Simulation summary

Ba2TiSnO6 (Amm2) (+2% uniaxial strain along [001]) was studied in r2SCAN, where its mean electron mass equals 0.46 m_e.
HfTiSe4 (Pc) was studied in LAK (remark: doubtful: it includes the strain energy of another functional's geometry), where its energy of formation equals -1.08 eV/atom.